## ZnIn2SnP4 in Amm2
r2SCAN0 results
theoretical band gap: 1.5 eV

## La5Y3Sb8 in R-3m
PET-OMAD-S (machine-learned potential) results
volume: 32 Å³/atom

## Hf2Sn3S4Se6 in P3m1, No. 156, (0001) biaxial strain, ε = -1.5%
r2SCAN+D3(BJ) results
volume: 24 Å³/atom

## LiGe2P3 in Cc, No. 9
PBEsol+D3(BJ) results
electron effective mass: 0.23 m_e